Simulation summary

Compound & Symmetry & System & Functional & Result \\
\hline
Li8SiGeO8 & Amm2 & uniaxially strained by +0.5% along [010] & DFT (PBE) & cell volume per atom 9.6 Å³ per atom \\
neodymium oxybromide (NdOBr) & Cmme & - & DFT (PBEsol) & maximum local spin moment 2.831 Bohr magnetons \\